DFT results

crystal, case, method, remark, result
am-In2O3, "O atom (bonded to 4 In; 3.92 Å from the defect) at an O vacancy with one H 2.8 Å away (charge -1; as H on metal; the missing O was bonded to 4 In; the metals nearest to the vacant site are In at 1.8 Å, In at 2.1 Å, In at 2.1 Å, In at 2.6 Å and In at 3.7 Å)", LAK on r2SCAN geometries, "such values missed their lab check; a learned potential made the glass; it may ionize in a larger cell; metals trap two of the electrons, and in HSE06 such forms are almost never as stable as charge +1", electric quadrupole coupling constant C_Q of the O-17 nucleus 0.83 MHz
amorphous oxide with a metal composition of In:Ga:Zn = 1:3:2, "O atom (bonded to 2 In and 1 Zn; 3.80 Å from the defect) at an O vacancy (charge 0; the missing O was bonded to 2 In and 2 Zn; nearest metals Zn at 1.4 Å, In at 1.8 Å, Zn at 2.3 Å, In at 3.1 Å and Zn at 3.2 Å)", HSE06 on r2SCAN geometries, such values missed their lab check; a learned potential made the glass, electric quadrupole coupling constant C_Q of the O-17 nucleus 5.28 MHz
amorphous oxide with a metal composition of In:Ga:Zn = 2:3:1, "O atom (bonded to 1 In and 2 Ga; to 2 In and 2 Ga without the defect; 3.14 Å from the defect) at an O vacancy holding one H (charge +1; as H on metal; the missing O was bonded to 3 In; nearest metals In at 2.0 Å, In at 2.1 Å, In at 2.4 Å, Ga at 3.1 Å and Zn at 3.3 Å)", LAK on r2SCAN geometries, such values missed their lab check; a learned potential made the glass, electric quadrupole coupling constant C_Q of the O-17 nucleus 4.61 MHz
amorphous Ga-Zn oxide (Ga:Zn = 1:2), "O atom (bonded to 1 Ga and 3 Zn; 2.83 Å from the defect) at an O vacancy holding two H (charge +2; as one H on metal and a hydroxyl; the missing O was bonded to 1 Ga and 3 Zn; nearest metals Ga at 1.7 Å, Zn at 2.1 Å, Zn at 2.3 Å, Zn at 2.9 Å and Ga at 3.4 Å)", r2SCAN, such values missed their lab check; a learned potential made the glass, electric quadrupole coupling constant C_Q of the O-17 nucleus 2.66 MHz; EFG asymmetry parameter η 0.80
low-density a-InGaZnO4 (ρ = 5.24 g/cm³), "O atom (bonded to 1 In, 1 Ga and 1 Zn; 2.25 Å from the defect) at interstitial H (charge +1; as a hydroxyl; nearest metals Ga at 2.4 Å, In at 2.6 Å, Zn at 2.7 Å, Ga at 2.9 Å and Zn at 3.4 Å)", HSE06 on r2SCAN geometries, such values missed their lab check; a learned potential made the glass, electric quadrupole coupling constant C_Q of the O-17 nucleus 5.45 MHz
amorphous Ga-Zn oxide (Ga:Zn = 5:1), "O atom (bonded to 3 Ga; 3.24 Å from the defect) at interstitial H (charge -1; as H on metal; nearest metals Ga at 1.5 Å, Ga at 2.7 Å, Ga at 2.8 Å, Ga at 3.2 Å and Zn at 3.4 Å)", r2SCAN, such values missed their lab check; a learned potential made the glass; usually not the lowest form at this charge, electric quadrupole coupling constant C_Q of the O-17 nucleus 5.88 MHz; EFG asymmetry parameter η 0.37
amorphous In-Ga-Zn oxide (In:Ga:Zn = 4:1:1), "O atom (bonded to 3 In; 3.77 Å from the defect) at an O vacancy holding one H (charge -1; as H on metal; the missing O was bonded to 3 In; nearest metals In at 1.4 Å, In at 2.2 Å, In at 2.6 Å, In at 3.6 Å and Ga at 3.8 Å)", LAK on r2SCAN geometries, "such values missed their lab check; a learned potential made the glass; metals trap two of the electrons, and in HSE06 such forms are almost never as stable as charge +1; includes a lasting rearrangement of the glass", electric quadrupole coupling constant C_Q of the O-17 nucleus 5.01 MHz
amorphous oxide with a metal composition of In:Ga:Zn = 1:4:1, "O atom (bonded to 3 Ga at 1.86 to 1.88 Å), undefected host, quenched structure no. 5", HSE06 on r2SCAN geometries, such values missed their lab check; a learned potential made the glass, electric quadrupole coupling constant C_Q of the O-17 nucleus 6.00 MHz
am-Ga2O3, "O atom (bonded to 3 Ga; to 4 Ga without the defect; 2.51 Å from the defect) at interstitial H (charge -1; as a hydroxyl; nearest metals Ga at 2.4 Å, Ga at 2.5 Å, Ga at 2.7 Å, Ga at 2.9 Å and Ga at 3.2 Å)", LAK on r2SCAN geometries, such values missed their lab check; a learned potential made the glass; metals trap two of the electrons; includes a lasting rearrangement of the glass, electric quadrupole coupling constant C_Q of the O-17 nucleus 5.28 MHz
amorphous In-Ga oxide (In:Ga = 3:1), "O atom (bonded to 4 In; 3.83 Å from the defect) at interstitial H (charge -1; as a hydroxyl; nearest metals Ga at 2.3 Å, In at 2.4 Å, Ga at 2.6 Å, In at 2.6 Å and In at 3.4 Å)", LAK on r2SCAN geometries, "such values missed their lab check; a learned potential made the glass; it may ionize in a larger cell; metals trap two of the electrons, and in HSE06 such forms are almost never as stable as charge +1", electric quadrupole coupling constant C_Q of the O-17 nucleus 1.69 MHz
In-Ga-O in the amorphous phase (In:Ga at. ratio 1:2), "O atom (bonded to 1 In and 2 Ga at 1.83 to 2.09 Å) (the highest in coupling of 3 such), undefected host, quenched structure no. 6", HSE06 on r2SCAN geometries, such values missed their lab check; a learned potential made the glass, electric quadrupole coupling constant C_Q of the O-17 nucleus 6.08 MHz
amorphous In-Ga-Zn oxide (In:Ga:Zn = 3:1:2), "O atom (bonded to 4 In; 3.91 Å from the defect) at interstitial H (charge -1; as H on metal; nearest metals In at 1.9 Å, In at 2.0 Å, Zn at 2.3 Å, Zn at 2.8 Å and In at 3.2 Å)", HSE06 on r2SCAN geometries, such values missed their lab check; a learned potential made the glass; usually not the lowest form at this charge, electric quadrupole coupling constant C_Q of the O-17 nucleus 4.67 MHz
amorphous oxide with a metal composition of In:Ga:Zn = 5:1:6, "O atom (bonded to 1 In and 3 Zn at 1.96 to 2.15 Å), undefected host, quenched structure no. 6", HSE06 on r2SCAN geometries, such values missed their lab check; a learned potential made the glass, electric quadrupole coupling constant C_Q of the O-17 nucleus -2.34 MHz
In-Ga-O in the amorphous phase (In:Ga at. ratio 1:5), "O atom (bonded to 2 In and 2 Ga; 3.15 Å from the defect) at interstitial H (charge -1; as a hydroxyl; nearest metals In at 2.5 Å, Ga at 2.6 Å, Ga at 2.6 Å, In at 3.0 Å and Ga at 3.2 Å)", HSE06 on r2SCAN geometries, "such values missed their lab check; a learned potential made the glass; metals trap two of the electrons, and in HSE06 such forms are almost never as stable as charge +1", electric quadrupole coupling constant C_Q of the O-17 nucleus -4.61 MHz
amorphous In-Ga-Zn oxide (In:Ga:Zn = 3:1:1), "O atom (bonded to 2 In and 1 Ga; 3.82 Å from the defect) at interstitial H (charge -1; as H on metal; nearest metals Zn at 1.6 Å, In at 1.9 Å, In at 3.0 Å, In at 3.4 Å and In at 3.5 Å)", HSE06 on r2SCAN geometries, such values missed their lab check; a learned potential made the glass; usually not the lowest form at this charge, electric quadrupole coupling constant C_Q of the O-17 nucleus 5.03 MHz
amorphous In-Ga-Zn oxide (In:Ga:Zn = 1:1:4), "O atom (bonded to 1 In and 3 Zn; 2.67 Å from the defect) (the lower in coupling of 2 such) at an O vacancy with one H 4.2 Å away (charge -1; as H on metal; the missing O was bonded to 4 Zn; the metals nearest to the vacant site are Zn at 1.5 Å, Zn at 1.7 Å, In at 2.1 Å, Zn at 2.7 Å and Zn at 3.3 Å)", HSE06 on r2SCAN geometries, "such values missed their lab check; a learned potential made the glass; it may ionize in a larger cell; metals trap two of the electrons, and in HSE06 such forms are almost never as stable as charge +1", electric quadrupole coupling constant C_Q of the O-17 nucleus 1.68 MHz
amorphous In-Ga-Zn oxide (In:Ga:Zn = 1:1:2), "O atom (neighbours Ga at 1.85 Å (which has 4 O), Zn at 1.99 Å (3 O), Zn at 2.07 Å (3 O), Zn at 2.10 Å (4 O); 2.45 Å from the defect) at an O vacancy (charge 0; the missing O was bonded to 1 Ga and 3 Zn; nearest metals Ga at 1.4 Å, Zn at 1.7 Å, Zn at 1.7 Å, Zn at 2.3 Å and Zn at 3.3 Å)", r2SCAN, such values missed their lab check; a learned potential made the glass, electric quadrupole coupling constant C_Q of the O-17 nucleus -2.01 MHz; EFG asymmetry parameter η 0.25
amorphous In-Zn oxide (In:Zn = 1:2), "O atom (bonded to 4 Zn; 3.05 Å from the defect) at interstitial H (charge -1; as a hydroxyl; nearest metals Zn at 2.2 Å, Zn at 2.4 Å, Zn at 2.5 Å, Zn at 2.5 Å and Zn at 2.6 Å)", HSE06 on r2SCAN geometries, "such values missed their lab check; a learned potential made the glass; it may ionize in a larger cell; metals trap two of the electrons, and in HSE06 such forms are almost never as stable as charge +1; includes a lasting rearrangement of the glass", electric quadrupole coupling constant C_Q of the O-17 nucleus 2.21 MHz
amorphous oxide with a metal composition of In:Ga:Zn = 3:2:1, "O atom (bonded to 3 In and 1 Ga at 1.92 to 2.40 Å), undefected host, quenched structure no. 6", HSE06 on r2SCAN geometries, such values missed their lab check; a learned potential made the glass, electric quadrupole coupling constant C_Q of the O-17 nucleus 3.33 MHz
amorphous oxide with a metal composition of In:Ga:Zn = 1:2:1, "O atom (bonded to 2 In and 2 Ga; 3.63 Å from the defect) at an O vacancy (charge 0; the missing O was bonded to 2 In, 1 Ga and 1 Zn; nearest metals Zn at 1.7 Å, In at 2.1 Å, In at 2.1 Å, Ga at 2.5 Å and In at 3.3 Å)", LAK on r2SCAN geometries, such values missed their lab check; a learned potential made the glass, electric quadrupole coupling constant C_Q of the O-17 nucleus 1.95 MHz
amorphous In-Zn oxide (In:Zn = 5:1), "O atom (bonded to 4 In at 2.12 to 2.63 Å), defect-free, quenched sample 4", HSE06 on r2SCAN geometries, such values missed their lab check; a learned potential made the glass, electric quadrupole coupling constant C_Q of the O-17 nucleus 3.38 MHz
amorphous In-Ga-Zn oxide (In:Ga:Zn = 2:1:3), "O atom (bonded to 1 In and 3 Zn; to 1 In and 2 Zn without the defect; 2.76 Å from the defect) at an O vacancy holding one H (charge +1; as H on metal; the missing O was bonded to 1 In, 1 Ga and 2 Zn; nearest metals Zn at 1.8 Å, Zn at 1.9 Å, In at 2.2 Å, Ga at 2.3 Å and Zn at 3.4 Å)", HSE06 on r2SCAN geometries, such values missed their lab check; a learned potential made the glass, electric quadrupole coupling constant C_Q of the O-17 nucleus 4.12 MHz
In-Zn-O in the amorphous phase (In:Zn at. ratio 1:3), "O atom (bonded to 4 Zn; 3.89 Å from the defect) at an O vacancy holding two H (charge +2; as one H on metal and a hydroxyl; the missing O was bonded to 1 In and 3 Zn; nearest metals In at 1.9 Å, Zn at 2.2 Å, Zn at 2.2 Å, Zn at 2.3 Å and In at 3.3 Å)", LAK on r2SCAN geometries, such values missed their lab check; a learned potential made the glass, electric quadrupole coupling constant C_Q of the O-17 nucleus 3.31 MHz
Ga-Zn-O in the amorphous phase (Ga:Zn at. ratio 2:1), "O atom (of a hydroxyl; neighbours Zn at 1.98 Å (which has 3 O), Zn at 2.00 Å (4 O); H at 0.977 Å; 0.98 Å from the defect) at interstitial H (charge -1; as a hydroxyl; nearest metals Zn at 2.2 Å, Zn at 2.5 Å, Ga at 2.5 Å, Ga at 2.7 Å and Ga at 2.7 Å)", LAK on r2SCAN geometries, such values missed their lab check; a learned potential made the glass; the structure isn't a minimum in HSE06; metals trap two of the electrons; includes a lasting rearrangement of the glass, electric quadrupole coupling constant C_Q of the O-17 nucleus -6.37 MHz; EFG asymmetry parameter η 0.51